{"formula": "MoO2I2* dissociation to MoO2I* + I* on NH/Mo(321) with 12.6 NH species/nm²", "case": "1.11 nm² cell", "xc": "rev-vdW-DF2", "d(Mo–I) at the transition state for the bond being cleaved [Å]": 3.95, "imaginary frequency of the transition state (magnitude, rigid slab) [cm^-1]": 76, "net charge on the adsorbate at the saddle point (Bader partitioning) [e]": -1.22, "zero-point energy contribution to the forward activation barrier [eV]": -0.02}